DFT results

HSE predicts that Al1 Mg2 Na1 Se4 in I-42m has a volume of 26.4 Å³/atom.
SOGGA11 gives Cr7 Pt1 in I4/mmm (remark: doubtful) a density of states within about 0.2 eV of the Fermi level of 0.904 states/eV per atom, a spin polarisation near the Fermi level of 51.89 % and a largest spin moment on one atom of 1.754 μB.